Relaxed structures from a DFT study of these cases:
- an O vacancy with 2 N in place of 2 O beside it near the interface of amorphous HfO2 on amorphous In2O3
- an O vacancy near the interface of amorphous HfO2 on amorphous In2O3

They can include metastable forms and reference structures, such as a clean host or a free molecule. Learned potentials proposed many of the starting structures, and made any amorphous part.

A periodic cell (Hf40In52N2O155, charge +4), relaxed in r2SCAN:
249
Lattice="11 0 0 0 11 0 0 0 26.2338" pbc="T T T"
O 7.714 3.825 0.017
O 0.025 9.573 0.046
O 9.538 7.107 0.134
In 9.526 0.035 0.243
Hf 5.665 5.35 0.285
O 5.853 9.568 0.264
In 1.92 5.668 0.408
O 1.506 0.912 0.465
O 7.619 0.976 0.62
O 3.983 6.408 0.556
O 10.773 4.574 0.846
O 2.54 3.704 1.059
O 2.861 9.595 1.227
In 0.662 2.671 1.262
In 5.742 0.421 1.399
In 4.472 8.264 1.381
O 8.695 9.392 1.385
O 3.839 1.339 1.695
O 9.931 1.582 1.676
O 6.63 7.388 1.663
In 10.775 8.497 1.846
In 8.095 2.855 1.929
O 1.123 6.828 2.1
O 5.582 4.685 2.152
In 2.264 0.148 2.545
O 6.249 2.107 2.628
In 4.224 3.141 2.717
In 10.25 5.66 2.667
O 8.383 4.782 3.07
In 7.702 9.03 3.137
O 5.863 10.157 3.143
O 0.433 10.053 3.174
O 1.148 1.941 3.269
In 6.555 6.059 3.393
O 4.234 7.505 3.367
O 9.585 7.588 3.418
In 10.184 0.81 3.688
In 2.396 6.402 3.776
O 8.623 2.174 3.896
O 3.274 4.46 4.187
O 0.598 5.192 4.172
In 6.6 1.01 4.423
O 4.446 2.03 4.546
O 2.943 10.412 4.5
O 8.388 10.549 4.502
O 7.036 7.729 4.593
In 4.732 9.093 4.713
In 1.312 3.391 4.775
In 8.456 3.789 5.196
O 6.451 5.036 5.256
In 1.128 9.593 5.342
O 2.057 7.677 5.388
In 9.007 7.462 5.527
O 10.9 0.401 5.614
In 4.848 3.746 5.678
O 5.466 10.82 5.916
O 7.009 2.427 6.02
In 3.466 0.819 6.085
O 10.469 3.145 6.052
O 9.158 5.527 6.095
O 2.085 2.485 6.439
O 10.412 8.776 6.435
O 4.802 8.032 6.529
In 9.155 10.513 6.497
In 6.201 6.268 7.031
O 4.32 5.225 7.126
In 3.016 6.923 7.096
O 4.454 2.401 7.308
In 10.681 4.822 7.343
O 7.722 7.797 7.266
O 1.973 10.708 7.33
In 0.416 1.602 7.444
In 6.185 1.301 7.556
O 1.719 5.18 7.844
O 7.588 10.739 7.836
In 5.991 9.192 7.977
O 10.235 0.069 8.306
In 3.017 3.57 8.296
O 7.4 4.946 8.535
O 1.894 7.882 8.522
In 0.349 9.25 8.575
O 4.728 10.886 8.567
O 10.486 3.223 8.836
O 10.276 6.116 8.89
O 5.697 7.261 8.921
In 8.405 6.943 9.091
O 1.794 1.992 9.215
In 2.752 0.096 9.397
O 6.583 2.221 9.423
In 8.524 3.177 9.41
In 1.229 6.314 9.724
O 9.598 8.738 9.672
In 8.679 10.615 9.881
In 5.967 4.441 10.001
O 3.996 4.012 10.058
O 6.654 9.632 10.081
In 5.733 0.45 10.444
O 1.328 9.942 10.386
O 9.122 1.527 10.636
In 0.571 2.855 10.789
In 5.579 7.763 10.926
O 1.491 4.793 11.109
O 7.786 7.096 11.069
O 3.31 7.199 11.144
O 3.816 0.398 11.179
O 7.752 4.044 11.229
O 0.375 7.164 11.464
O 5.601 5.747 11.614
In 9.486 8.114 11.824
In 3.523 5.135 11.867
In 1.887 8.595 11.891
O 8.59 10.059 12.054
O 2.124 2.519 12.319
O 6.337 1.041 12.366
In 8.129 2.354 12.379
O 10.406 3.463 12.501
In 4.122 1.714 12.724
In 7.475 5.633 12.724
In 0.072 5.476 12.814
O 5.667 8.682 12.803
O 4.637 3.64 13.008
O 9.292 6.53 13.292
O 10.908 8.916 13.325
In 6.898 10.206 13.437
O 3.027 8.922 13.572
In 9.935 10.738 13.559
N 1.932 2.799 13.666
N 9.14 1.598 13.992
O 1.511 4.217 13.951
O 3.758 5.891 13.988
O 7.172 3.716 14.167
O 0.665 0.607 14.314
Hf 4.572 7.785 14.316
O 6.283 6.262 14.393
O 4.035 0.694 14.482
Hf 10.993 2.581 14.459
O 0.605 6.448 14.745
In 2.304 10.479 14.728
Hf 5.234 4.351 14.792
O 8.608 9.322 14.755
O 6.864 0.435 15.192
Hf 10.388 8.04 15.197
Hf 2.294 5.616 15.497
O 5.914 8.574 15.531
Hf 7.912 2.331 15.562
O 9.708 3.736 15.629
O 1.072 9.044 15.727
O 3.424 3.91 15.859
O 8.987 6.604 16.129
O 3.271 7.3 16.105
O 5.805 2.711 16.211
Hf 4.901 0.687 16.316
Hf 6.976 7.021 16.337
O 0.893 2.271 16.452
O 3.563 10.068 16.477
O 9.191 0.91 16.589
O 5.622 5.475 16.63
Hf 8.073 10.188 16.581
O 9.873 9.197 16.984
Hf 9.31 4.872 17.212
O 1.651 5.117 17.346
Hf 2.316 8.675 17.28
O 7.978 3.367 17.424
Hf 10.983 0.906 17.594
Hf 2.481 3.179 17.594
O 7.365 8.524 17.631
O 6.321 10.964 17.563
O 3.55 1.354 17.67
Hf 6.173 4.126 17.955
O 0.706 7.511 18.057
O 7.552 5.777 18.179
O 1.169 10.354 18.151
O 4.288 3.668 18.477
O 10.516 4.601 18.763
O 8.536 10.361 18.878
O 1.358 1.775 18.971
Hf 10.227 8.782 18.967
O 9.928 1.744 19.088
O 3.079 9.044 19.212
Hf 6.55 9.779 19.153
Hf 2.808 0.223 19.328
Hf 1.168 5.923 19.3
O 5.749 7.989 19.48
O 2.006 3.979 19.615
O 3.17 6.186 19.662
O 9.055 7.392 19.822
O 4.853 10.834 19.766
O 6.084 4.617 20.012
Hf 0.123 3.104 20.141
Hf 7.125 6.552 20.111
Hf 3.967 3.951 20.441
O 10.508 10.143 20.441
Hf 8.856 0.696 20.484
O 7.133 1.937 20.537
Hf 3.972 7.71 20.511
O 0.483 7.659 20.576
O 3.581 1.878 20.661
O 7.097 10.419 21.105
O 0.197 5.104 21.174
O 2.007 10.847 21.234
Hf 5.425 1.016 21.273
O 8.314 5.34 21.321
O 9.48 2.674 21.356
O 5.477 6.682 21.528
Hf 7.372 3.624 21.768
Hf 9.833 6.726 21.795
Hf 0.881 9.254 21.805
O 7.749 7.809 21.922
O 0.998 2.667 22.023
O 5.254 3.05 22.036
O 3.081 4.834 22.046
O 2.797 8.147 22.079
O 9.228 0.31 22.435
O 4.424 0.08 22.686
O 10.027 8.673 22.665
Hf 2.416 1.176 22.816
Hf 8.074 9.675 22.924
Hf 1.21 4.598 23.015
O 0.583 6.604 23.232
Hf 10.16 1.991 23.277
O 6.437 4.773 23.299
Hf 6.564 6.775 23.304
O 8.073 2.824 23.436
Hf 4.388 4.425 23.604
O 0.719 0.731 23.7
O 6.916 0.248 23.836
O 9.068 6.477 23.809
O 2.949 2.868 23.873
O 1.232 9.132 23.869
O 4.595 6.46 23.966
Hf 2.711 7.385 24.003
O 10.665 3.882 24.139
O 6.455 8.739 24.064
O 2.443 5.302 24.537
Hf 5.085 10.406 24.508
O 3.13 0.368 24.709
Hf 10.544 7.962 24.668
O 8.85 9.321 24.879
Hf 7.298 1.906 25.044
O 3.654 8.905 24.958
O 9.328 1.467 25.05
In 9.286 5.033 25.419
O 6.938 6.496 25.439
O 4.879 3.852 25.527
O 5.344 1.199 25.583
O 1.37 7.455 25.642
Hf 1.943 10.041 25.652
In 3.378 2.167 25.91
Hf 7.544 8.293 26.138

A periodic cell (Hf40In52N2O155, charge +6), relaxed in HSE06:
249
Lattice="11 0 0 0 11 0 0 0 26.2338" pbc="T T T"
O 7.726 3.803 0.04
O 10.991 9.569 0.059
O 9.504 7.101 0.152
In 9.491 0.013 0.276
Hf 5.655 5.364 0.325
O 5.812 9.545 0.3
In 1.911 5.65 0.409
O 1.491 0.915 0.481
O 7.595 0.957 0.64
O 3.959 6.396 0.568
O 10.751 4.554 0.876
O 2.509 3.69 1.049
O 2.821 9.608 1.219
In 0.639 2.658 1.256
In 5.718 0.405 1.417
In 4.406 8.258 1.364
O 8.652 9.367 1.413
O 3.825 1.342 1.72
O 9.916 1.561 1.69
O 6.591 7.314 1.65
In 10.744 8.448 1.817
In 8.076 2.811 1.934
O 1.115 6.797 2.103
O 5.573 4.67 2.184
In 2.232 0.152 2.526
O 6.231 2.08 2.65
In 4.239 3.123 2.743
In 10.27 5.623 2.697
O 8.405 4.729 3.092
O 0.398 10.03 3.149
In 7.669 9.037 3.164
O 5.853 10.17 3.192
O 1.119 1.93 3.27
In 6.631 6.002 3.385
O 9.607 7.547 3.411
O 4.137 7.59 3.354
In 10.171 0.809 3.698
In 2.389 6.399 3.774
O 8.582 2.123 3.901
O 3.263 4.455 4.183
O 0.607 5.2 4.218
In 6.585 0.999 4.443
O 2.876 10.434 4.529
O 8.375 10.523 4.529
O 4.432 2.05 4.592
O 7.067 7.672 4.564
In 1.333 3.383 4.745
In 4.652 9.12 4.712
In 8.435 3.746 5.179
In 1.047 9.524 5.205
O 6.413 5.03 5.271
O 2.05 7.675 5.393
In 9.014 7.431 5.495
O 10.901 0.347 5.61
In 4.81 3.765 5.708
O 5.414 10.829 5.946
O 6.994 2.417 6.033
O 10.471 3.115 5.968
In 3.432 0.834 6.092
O 9.121 5.497 6.062
O 2.072 2.502 6.448
O 10.412 8.748 6.403
O 4.79 8.053 6.531
In 9.155 10.463 6.496
In 6.174 6.301 6.998
O 4.288 5.264 7.142
In 2.995 6.945 7.099
In 10.665 4.8 7.234
O 7.725 7.802 7.226
In 0.408 1.584 7.382
O 4.428 2.423 7.363
O 1.975 10.8 7.459
In 6.161 1.31 7.554
O 1.662 5.166 7.815
O 7.601 10.768 7.822
In 6.012 9.222 7.945
O 10.243 0.072 8.302
In 2.975 3.596 8.319
O 7.339 4.949 8.537
O 1.854 7.818 8.559
In 0.465 9.335 8.572
O 4.758 10.881 8.611
O 10.399 3.192 8.687
O 10.145 5.971 8.878
O 5.773 7.324 8.921
In 8.384 6.995 9.051
O 1.725 2.058 9.289
In 8.485 3.246 9.34
In 2.79 0.224 9.441
O 6.646 2.189 9.442
In 1.058 6.241 9.643
O 9.69 8.745 9.643
In 8.769 10.648 9.856
In 5.962 4.436 10
O 3.984 4.081 10.057
O 6.772 9.654 10.071
In 5.797 0.411 10.418
O 1.439 9.973 10.403
In 0.314 2.861 10.649
O 9.34 1.658 10.663
In 5.664 7.761 10.925
O 1.342 4.704 11.021
O 7.849 7.119 11.054
O 3.903 0.576 11.173
O 7.814 4.045 11.234
O 3.443 7.205 11.255
O 0.453 7.176 11.429
O 5.67 5.736 11.605
In 9.553 8.146 11.767
In 1.986 8.584 11.839
In 3.576 5.167 11.851
O 8.7 10.108 12.01
O 6.459 0.993 12.344
In 8.162 2.367 12.38
O 2.202 2.458 12.491
O 10.55 3.501 12.675
In 7.52 5.662 12.702
In 4.434 1.668 12.788
In 0.078 5.544 12.762
O 5.741 8.712 12.782
O 4.652 3.64 13.014
O 9.328 6.569 13.258
O 10.94 8.882 13.315
N 1.768 3.091 13.441
In 7.027 10.168 13.441
O 2.092 4.29 13.522
O 3.082 8.968 13.543
In 10.021 10.715 13.546
N 9.12 1.542 13.986
O 3.854 5.938 14.045
O 0.748 0.666 14.208
O 7.176 3.653 14.152
Hf 4.628 7.829 14.289
O 6.37 6.246 14.389
O 3.958 0.814 14.534
Hf 10.852 2.501 14.55
O 0.653 6.318 14.686
O 8.669 9.336 14.732
In 2.312 10.464 14.72
Hf 5.27 4.378 14.797
O 6.855 0.415 15.179
Hf 10.398 8.004 15.185
O 5.98 8.571 15.501
Hf 7.848 2.297 15.588
O 9.661 3.694 15.647
Hf 2.38 5.71 15.564
O 1.078 9.004 15.692
O 3.387 3.934 15.819
O 9.009 6.566 16.128
O 3.311 7.356 16.143
O 5.784 2.715 16.203
Hf 6.997 7.009 16.348
Hf 4.877 0.681 16.352
O 0.878 2.262 16.438
O 3.567 10.071 16.43
O 9.229 0.906 16.552
O 5.624 5.474 16.619
Hf 8.093 10.174 16.59
O 9.869 9.144 16.963
Hf 9.273 4.851 17.254
Hf 2.298 8.721 17.317
O 7.939 3.342 17.429
O 1.674 5.139 17.351
Hf 10.977 0.925 17.649
Hf 2.469 3.194 17.612
O 7.365 8.523 17.623
O 6.342 10.975 17.554
O 3.537 1.361 17.681
Hf 6.15 4.131 17.972
O 0.719 7.529 18.065
O 1.194 10.392 18.113
O 7.546 5.763 18.18
O 4.265 3.684 18.472
O 10.519 4.605 18.752
O 8.546 10.367 18.851
O 1.355 1.806 18.971
Hf 10.188 8.755 18.979
O 9.918 1.765 19.113
O 3.084 9.087 19.211
Hf 6.551 9.789 19.156
Hf 1.165 5.934 19.322
Hf 2.814 0.248 19.374
O 5.746 8.006 19.483
O 2.001 3.994 19.618
O 3.148 6.224 19.667
O 9.003 7.402 19.837
O 4.866 10.853 19.773
O 6.057 4.616 20.011
Hf 7.097 6.553 20.148
Hf 0.115 3.118 20.18
O 10.505 10.135 20.416
Hf 8.851 0.695 20.508
Hf 3.962 3.942 20.46
Hf 3.963 7.734 20.521
O 7.132 1.934 20.574
O 0.435 7.65 20.569
O 3.586 1.874 20.668
O 7.11 10.409 21.093
O 0.182 5.091 21.176
O 1.976 10.856 21.247
Hf 5.431 1.007 21.311
O 8.304 5.324 21.311
O 9.482 2.648 21.387
O 5.447 6.697 21.519
Hf 7.357 3.621 21.803
Hf 9.81 6.711 21.819
Hf 0.854 9.247 21.811
O 0.994 2.662 22.039
O 5.245 3.039 22.047
O 3.07 4.811 22.048
O 7.724 7.779 21.964
O 2.758 8.162 22.066
O 9.225 0.288 22.446
O 4.39 0.072 22.697
O 10.001 8.657 22.666
Hf 2.408 1.176 22.842
Hf 1.199 4.589 23.031
Hf 8.052 9.668 22.95
O 0.596 6.607 23.207
Hf 10.148 1.974 23.31
O 6.399 4.79 23.284
Hf 6.489 6.791 23.328
O 8.066 2.836 23.469
Hf 4.361 4.425 23.629
O 0.718 0.731 23.733
O 6.875 0.259 23.813
O 9.12 6.439 23.837
O 2.94 2.867 23.893
O 4.541 6.474 23.947
O 1.194 9.124 23.877
Hf 2.657 7.391 24.001
O 6.415 8.755 24.073
O 10.668 3.86 24.163
O 2.427 5.299 24.537
Hf 5.055 10.405 24.525
O 3.122 0.386 24.733
Hf 10.514 7.942 24.675
O 8.812 9.287 24.889
O 3.601 8.917 24.959
O 9.297 1.416 25.059
Hf 7.287 1.891 25.061
In 9.289 5.008 25.445
O 6.907 6.489 25.426
O 4.876 3.869 25.545
O 5.335 1.19 25.609
O 1.322 7.417 25.643
Hf 1.903 10.067 25.645
In 3.38 2.176 25.931
Hf 7.521 8.264 26.171

A periodic cell (Hf40In52N2O155, charge +5, net moment 1 μB), relaxed in HSE06:
249
Lattice="11 0 0 0 11 0 0 0 26.2338" pbc="T T T"
O 7.746 3.795 0.033
O 9.502 7.085 0.144
O 0.005 9.563 0.065
In 9.493 0 0.252
Hf 5.653 5.373 0.33
O 5.824 9.537 0.295
In 1.913 5.647 0.406
O 1.521 0.917 0.478
O 7.609 0.948 0.626
O 3.96 6.402 0.576
O 10.774 4.555 0.863
O 2.529 3.687 1.046
O 2.834 9.605 1.217
In 0.656 2.657 1.255
In 5.743 0.397 1.418
In 4.425 8.26 1.386
O 8.662 9.357 1.415
O 3.851 1.337 1.723
O 9.941 1.541 1.659
O 6.593 7.298 1.651
In 10.764 8.48 1.848
In 8.108 2.818 1.923
O 1.111 6.814 2.094
O 5.58 4.668 2.19
In 2.249 0.153 2.526
O 6.275 2.067 2.647
In 4.248 3.126 2.727
In 10.264 5.645 2.674
O 8.414 4.753 3.071
In 7.69 9.022 3.176
O 0.425 10.046 3.169
O 5.865 10.142 3.174
O 1.136 1.946 3.267
In 6.661 5.982 3.4
O 4.127 7.599 3.369
O 9.614 7.568 3.425
In 10.189 0.804 3.676
In 2.364 6.427 3.779
O 8.673 2.192 3.868
O 3.243 4.476 4.163
O 0.599 5.197 4.185
In 6.618 1.011 4.446
O 2.9 10.464 4.517
O 8.385 10.551 4.501
O 4.489 2.092 4.577
O 7.087 7.652 4.577
In 4.663 9.139 4.714
In 1.297 3.391 4.762
In 8.473 3.739 5.219
O 6.443 4.968 5.29
In 1.082 9.599 5.29
O 2.033 7.706 5.394
In 9.038 7.436 5.532
O 10.893 0.398 5.606
In 4.722 3.842 5.668
O 5.422 10.861 5.912
In 3.467 0.867 6.074
O 7.232 2.254 6.083
O 10.501 3.13 6.066
O 9.17 5.495 6.071
O 2.103 2.514 6.433
O 10.392 8.804 6.422
O 4.801 8.076 6.529
In 9.136 10.544 6.491
In 6.198 6.276 7.022
O 4.29 5.309 7.122
In 3.002 6.984 7.091
O 7.727 7.762 7.248
O 4.479 2.48 7.31
In 10.672 4.804 7.332
In 0.434 1.598 7.424
O 1.97 10.787 7.376
In 6.172 1.312 7.556
O 1.698 5.186 7.826
O 7.575 10.715 7.838
In 5.997 9.201 7.981
O 10.227 0.094 8.297
In 3.012 3.608 8.319
O 1.861 7.886 8.526
O 7.381 4.935 8.56
In 0.371 9.311 8.572
O 4.739 10.901 8.575
O 10.456 3.226 8.844
O 10.219 6.093 8.866
O 5.745 7.292 8.927
In 8.381 6.959 9.082
O 1.776 2.039 9.246
In 2.767 0.157 9.393
O 6.591 2.202 9.439
In 8.506 3.169 9.409
In 1.139 6.314 9.66
O 9.63 8.751 9.667
In 8.69 10.618 9.871
In 5.979 4.431 10.024
O 4.008 4.051 10.062
O 6.675 9.642 10.094
In 5.745 0.437 10.43
O 1.389 9.957 10.376
O 9.135 1.536 10.653
In 0.541 2.916 10.751
In 5.619 7.745 10.94
O 1.463 4.797 11.001
O 7.821 7.103 11.068
O 3.834 0.491 11.154
O 3.399 7.206 11.21
O 7.779 4.024 11.251
O 0.433 7.192 11.447
O 5.64 5.731 11.627
In 9.524 8.122 11.801
In 1.966 8.6 11.844
In 3.532 5.149 11.872
O 8.628 10.058 12.048
O 6.347 1.002 12.367
In 8.084 2.32 12.377
O 2.154 2.543 12.4
O 10.505 3.501 12.576
In 4.22 1.698 12.737
In 7.513 5.639 12.717
In 0.118 5.531 12.786
O 5.7 8.693 12.804
O 4.627 3.64 13.023
O 9.332 6.527 13.256
O 10.911 8.894 13.333
In 6.959 10.178 13.437
N 1.809 3.078 13.545
In 9.968 10.716 13.547
O 1.937 4.404 13.587
O 3.051 8.959 13.555
N 9.119 1.561 13.971
O 3.869 5.945 14.051
O 0.72 0.656 14.174
O 7.169 3.666 14.157
Hf 4.602 7.832 14.323
O 6.375 6.25 14.408
O 3.954 0.794 14.516
Hf 10.892 2.52 14.484
O 0.625 6.386 14.74
In 2.294 10.481 14.715
Hf 5.261 4.371 14.789
O 8.638 9.325 14.752
O 6.851 0.418 15.181
Hf 10.396 8.025 15.2
Hf 2.356 5.671 15.52
O 5.963 8.572 15.533
Hf 7.867 2.3 15.572
O 9.694 3.7 15.622
O 1.063 9.056 15.71
O 3.399 3.917 15.827
O 9.006 6.578 16.136
O 3.276 7.338 16.129
O 5.793 2.708 16.211
Hf 4.879 0.681 16.328
Hf 6.992 7.004 16.348
O 0.877 2.242 16.423
O 3.567 10.063 16.425
O 9.206 0.899 16.56
O 5.619 5.471 16.628
Hf 8.075 10.17 16.586
O 9.87 9.174 16.982
Hf 9.294 4.851 17.224
O 1.665 5.122 17.335
Hf 2.296 8.713 17.298
O 7.957 3.352 17.408
Hf 10.972 0.913 17.625
Hf 2.472 3.183 17.59
O 7.373 8.516 17.639
O 6.322 10.958 17.553
O 3.538 1.348 17.673
Hf 6.156 4.12 17.958
O 0.71 7.524 18.058
O 1.19 10.384 18.131
O 7.551 5.755 18.178
O 4.269 3.669 18.47
O 10.518 4.598 18.748
O 8.532 10.366 18.868
O 1.352 1.797 18.96
Hf 10.191 8.758 18.978
O 9.92 1.752 19.104
O 3.083 9.072 19.203
Hf 6.546 9.781 19.154
Hf 1.164 5.925 19.3
Hf 2.808 0.24 19.358
O 5.744 7.996 19.482
O 2 3.986 19.609
O 3.15 6.208 19.664
O 9.014 7.392 19.838
O 4.858 10.844 19.774
O 6.062 4.609 20.005
Hf 7.102 6.544 20.13
Hf 0.118 3.11 20.162
Hf 3.959 3.941 20.448
O 10.502 10.13 20.424
Hf 8.85 0.691 20.5
Hf 3.96 7.724 20.511
O 7.131 1.931 20.564
O 0.444 7.648 20.567
O 3.58 1.871 20.669
O 7.1 10.409 21.101
O 0.184 5.089 21.169
O 1.983 10.847 21.244
Hf 5.428 1.005 21.298
O 8.302 5.323 21.311
O 9.485 2.647 21.375
O 5.451 6.689 21.515
Hf 7.355 3.619 21.792
Hf 9.814 6.709 21.808
Hf 0.857 9.242 21.808
O 0.998 2.66 22.031
O 5.247 3.038 22.04
O 3.072 4.808 22.047
O 7.729 7.78 21.957
O 2.765 8.155 22.065
O 9.225 0.286 22.441
O 4.405 0.074 22.697
O 10.006 8.653 22.668
Hf 2.415 1.173 22.831
Hf 8.055 9.663 22.943
Hf 1.202 4.588 23.017
O 0.599 6.603 23.204
Hf 10.153 1.972 23.295
O 6.404 4.784 23.281
Hf 6.495 6.785 23.316
O 8.066 2.827 23.456
Hf 4.367 4.419 23.625
O 0.723 0.73 23.721
O 6.889 0.247 23.827
O 9.121 6.437 23.83
O 2.954 2.857 23.891
O 4.546 6.468 23.945
O 1.198 9.12 23.877
Hf 2.664 7.383 23.996
O 6.421 8.747 24.065
O 10.67 3.858 24.151
O 2.429 5.292 24.534
Hf 5.065 10.397 24.524
O 3.129 0.375 24.724
Hf 10.52 7.934 24.673
O 8.82 9.283 24.892
O 9.306 1.416 25.047
O 3.609 8.91 24.952
Hf 7.295 1.887 25.054
In 9.297 5.004 25.433
O 6.905 6.483 25.422
O 4.886 3.872 25.546
O 5.342 1.185 25.608
O 1.329 7.411 25.636
Hf 1.917 10.057 25.643
In 3.391 2.165 25.926
Hf 7.533 8.252 26.172

A periodic cell (Hf40In52O158), relaxed in r2SCAN:
250
Lattice="11 0 0 0 11 0 0 0 26.2338" pbc="T T T"
Hf 7.713 8.273 0.181
O 5.865 9.612 0.191
Hf 5.592 5.574 0.302
O 9.489 7.2 0.258
In 1.823 5.731 0.408
O 3.875 6.55 0.488
In 9.832 0.391 0.563
O 1.088 0.891 0.61
O 7.721 1.061 0.667
O 10.806 4.726 0.675
O 2.61 3.779 1.013
O 2.698 9.653 1.192
In 4.38 8.415 1.292
In 5.76 0.478 1.354
O 8.733 9.578 1.496
O 3.748 1.342 1.592
In 0.757 2.952 1.591
O 6.498 7.318 1.582
O 9.925 2.033 1.918
In 7.945 2.989 1.902
In 10.792 8.638 1.873
O 5.469 4.788 2.113
O 1.114 7.022 2.064
O 6.077 2.209 2.517
In 2.187 0.191 2.575
In 10.147 5.759 2.556
In 4.158 3.166 2.718
O 8.254 4.895 2.956
O 5.901 10.27 3.129
O 0.336 10.185 3.197
O 0.844 4.773 3.265
O 4.264 7.55 3.283
In 7.849 9.296 3.328
O 1.316 1.956 3.417
In 6.268 6.244 3.426
O 9.587 7.659 3.462
In 2.412 6.415 3.636
O 8.248 2.156 3.861
In 10.193 1.378 4.05
O 3.344 4.539 4.248
In 6.443 1.082 4.425
O 2.928 10.343 4.495
O 4.355 2.022 4.555
O 6.943 7.91 4.558
In 4.782 9.091 4.721
O 8.325 10.719 4.741
In 1.432 3.564 4.882
In 8.18 3.899 4.992
O 10.357 3.289 5.238
In 1.021 9.542 5.201
O 6.248 5.188 5.252
O 1.962 7.623 5.271
In 8.913 7.508 5.585
O 10.92 0.384 5.731
In 4.787 3.729 5.767
O 8.964 5.537 5.919
O 6.757 2.611 6
O 5.433 10.8 5.981
In 3.402 0.744 6.098
O 2 2.358 6.493
O 4.702 7.972 6.527
O 10.418 8.741 6.453
O 1.415 5.205 6.608
In 9.187 10.498 6.633
In 2.891 6.884 7.033
In 10.27 4.538 7.159
In 6.051 6.26 7.161
O 4.169 5.133 7.301
O 7.609 7.838 7.299
O 4.413 2.278 7.367
O 2.026 10.611 7.46
In 6.255 1.348 7.575
In 0.462 1.406 7.598
O 9.65 2.599 7.716
O 7.603 10.784 7.943
O 1.357 4.548 7.962
In 5.963 9.224 7.981
O 10.198 6.261 8.366
In 3.049 3.373 8.453
O 7.324 5.039 8.542
O 10.338 10.824 8.453
In 0.43 8.951 8.6
O 1.829 7.383 8.726
O 4.762 10.857 8.678
O 5.561 7.386 8.994
In 8.393 6.931 9.072
O 1.671 1.928 9.4
In 2.762 0.048 9.473
O 6.679 2.203 9.48
In 8.727 3.108 9.496
In 0.736 5.817 9.763
O 9.655 8.617 9.762
In 8.786 10.572 9.937
O 10.516 4.075 9.959
In 6.026 4.32 10.017
O 4.041 3.896 10.171
O 6.79 9.638 10.193
O 1.436 9.75 10.391
In 5.82 0.44 10.457
O 9.316 1.497 10.811
In 5.72 7.761 11.004
O 7.872 7.065 11.103
O 3.873 0.532 11.206
In 0.51 2.709 11.163
O 7.765 4.004 11.267
O 1.635 4.639 11.458
O 0.43 7.016 11.496
O 5.686 5.675 11.604
O 3.644 7.305 11.847
In 3.626 5.129 11.931
In 9.59 8.095 11.865
In 1.927 8.492 11.953
O 8.83 10.102 12.129
O 6.468 0.986 12.423
In 8.214 2.401 12.482
In 7.598 5.613 12.695
O 0.857 1.432 12.801
In 4.376 1.584 12.833
O 10.186 3.563 12.842
O 5.817 8.708 12.857
In 0.148 5.432 13.003
O 4.525 3.544 13.12
O 0.067 8.982 13.319
In 10.418 10.954 13.252
O 9.363 6.614 13.383
In 7.14 10.147 13.467
O 3.059 9.155 13.62
O 9.173 1.469 14.079
O 3.841 5.798 14.089
O 7.176 3.485 14.162
Hf 4.469 7.788 14.162
O 1.39 4.114 14.274
O 6.439 6.086 14.383
Hf 0.137 2.621 14.546
O 3.851 0.916 14.653
Hf 5.292 4.301 14.839
O 0.679 6.529 14.798
O 8.597 9.213 14.811
In 2.24 10.543 14.869
O 6.879 0.397 15.214
O 0.45 0.55 15.207
Hf 10.396 8.063 15.207
Hf 2.324 5.54 15.52
O 5.813 8.422 15.47
Hf 7.937 2.269 15.673
O 9.658 3.627 15.655
O 1.119 8.978 15.773
O 3.52 3.873 15.943
O 3.269 7.31 16.051
O 9.051 6.572 16.168
O 5.88 2.689 16.303
Hf 6.979 7.004 16.259
Hf 4.912 0.679 16.384
O 3.61 10.075 16.528
O 0.938 2.53 16.577
Hf 8.123 10.157 16.596
O 9.161 0.905 16.679
O 5.675 5.455 16.651
O 9.912 9.177 16.996
Hf 9.34 4.85 17.231
Hf 2.366 8.626 17.289
Hf 0.1 0.909 17.433
O 1.775 5.165 17.42
O 8.017 3.338 17.5
O 7.333 8.519 17.564
O 6.355 10.978 17.598
Hf 2.558 3.21 17.678
O 3.632 1.364 17.756
Hf 6.233 4.133 18.008
O 0.749 7.517 18.103
O 1.228 10.37 18.134
O 7.603 5.756 18.22
O 4.372 3.68 18.554
O 10.58 4.585 18.747
O 8.556 10.304 18.876
O 10.02 1.687 19.045
O 1.436 1.761 18.969
Hf 10.265 8.78 18.977
Hf 6.564 9.757 19.146
O 3.123 9.073 19.231
Hf 1.222 5.927 19.335
Hf 2.857 0.208 19.375
O 5.791 7.962 19.474
O 2.083 3.973 19.667
O 3.182 6.271 19.66
O 9.067 7.417 19.824
O 4.91 10.802 19.89
Hf 0.18 3.065 20.108
O 6.158 4.584 20.084
Hf 7.165 6.532 20.153
Hf 8.924 0.685 20.435
O 10.536 10.141 20.443
Hf 4.057 3.851 20.513
Hf 4.01 7.746 20.542
O 7.185 1.924 20.586
O 0.492 7.661 20.592
O 3.666 1.849 20.74
O 7.155 10.386 21.058
O 0.25 5.089 21.165
O 1.989 10.874 21.246
O 9.552 2.636 21.334
O 8.427 5.297 21.274
Hf 5.56 0.931 21.448
O 5.49 6.689 21.515
Hf 7.438 3.631 21.795
Hf 9.885 6.714 21.807
Hf 0.892 9.261 21.817
O 1.054 2.636 21.999
O 3.158 4.845 22.024
O 7.815 7.738 21.962
O 5.346 3.005 22.13
O 2.804 8.188 22.092
O 9.25 0.302 22.409
O 4.272 0.102 22.729
O 10.026 8.68 22.666
Hf 2.457 1.216 22.826
Hf 8.026 9.695 22.88
Hf 1.284 4.603 22.992
O 6.473 4.878 23.239
O 0.659 6.63 23.17
Hf 10.22 1.95 23.263
Hf 6.491 6.911 23.335
O 8.209 2.925 23.487
O 6.804 0.42 23.572
Hf 4.449 4.493 23.609
O 6.135 8.946 23.587
O 0.781 0.719 23.758
O 2.991 2.935 23.84
O 9.223 6.41 23.854
O 1.198 9.162 23.869
O 4.556 6.529 23.961
Hf 2.655 7.438 24.03
O 10.771 3.815 24.085
O 2.449 5.344 24.528
Hf 5.038 10.439 24.506
Hf 10.478 7.997 24.67
O 8.579 9.113 24.776
O 3.114 0.52 24.854
O 9.363 1.309 25.003
Hf 7.403 1.891 25.034
O 3.56 9.01 24.98
In 9.354 4.904 25.315
O 6.88 6.693 25.381
O 4.909 3.993 25.526
O 5.447 1.268 25.556
O 1.266 7.465 25.608
Hf 1.81 10.194 25.624
In 3.502 2.33 25.894
O 7.75 3.807 26.135
O 10.87 9.611 26.17
